MgHfFe4 [F-43m], neutral Hf-on-Mg antisite, 24-atom cell, from the pure elements by r²SCAN (remark: doubtful) → defect formation energy -1.43 eV
InGeTe3 [P-31m] by HSE06+D3(BJ) → theoretical band gap 0.69 eV
(10-10) intermetallic Co3Zn surface [R-3m, no. 166], 5.8 Å film by HSEsol (remark: doubtful: it includes the strain energy of another functional's geometry) → surface energy 2.05 J/m2
intermetallic Ru4NiAl5 [C2/m, no. 12] by r²SCAN → mean distance from Al to its 8 nearest neighbours 2.564 Å
(11-20) intermetallic MgTi5 surface [P-6m2, no. 187], 5.8 Å film by HSE06 → work function 3.39 eV
(110) intermetallic WRu2Al surface [Fm-3m, no. 225], 6.4 Å film by vdW-DF-cx → theoretical band gap 0.00 eV
intermetallic ScZrGa4 [F-43m, no. 216], W-on-Zr substitution, 1 in 4 by HSEsol → density of states within about 0.4 eV of the Fermi level 0.280 states/eV per atom
(001) intermetallic SrIn2Bi surface [Pmmn, no. 59], 15.2 Å film by MS0 (remark: doubtful: it includes the strain energy of another functional's geometry) → surface energy 0.47 J/m2
ordered KLi2As0.5Sb0.5 [Pmm2, no. 25], Ba-on-K substitution (site 2 of 2), 1 in 8 by GGA-PBEsol (remark: doubtful: the moment doesn't fit the electron count, so bands are partly filled on this k-mesh) → theoretical widest gap near the Fermi level 0.593 eV, theoretical gap between filled and empty levels 0.000 eV
Sr2AgGa4Ge3 (strontium silver gallium germanide) [C222, no. 21] by GGA-PBEsol → density of states within about 0.4 eV of the Fermi level 0.307 states/eV per atom
zinc silicate phase II, Cd-on-Si substitution, 1 in 4 by PBEsol+SOC → net spin moment of the cell 1.998 μB, largest spin moment on one atom 0.301 μB, largest orbital moment on one atom, in size 0.006 μB
TiPtSi2 (titanium platinum silicide) [Pmn21, no. 31], (010) surface plane, 11.1 Å film by r²SCAN → mean distance to the nearest neighbour 2.489 Å, distance between the film's outermost nuclei 10.08 Å, shortest distance between two atoms 2.362 Å
La2BiTe (lanthanum bismuth telluride) [R-3m, no. 166] by r²SCAN → lattice constant a 4.658 Å, lattice constant c 22.75 Å
Hf6O (hafnium oxide) [R-3, no. 148], neutral interstitial H, 28-atom cell by GGA-PBEsol → density of states within about 0.4 eV of the Fermi level 0.627 states/eV per atom
GdPt2Si2 [P4/nmm], (100) surface, 8.3 Å film by BEEF-vdW → work function 4.44 eV
Ga3Al4BN8 [Cm], In substituting for Ga (site 2 of 2), 1 in 12 by HSE06 → theoretical widest gap near the Fermi level 4.150 eV, theoretical gap between filled and empty levels 4.150 eV